DFT results

We ran PBE on ErPdIn (space group P-62m) and found that its volume is 21.7 Å³ per atom.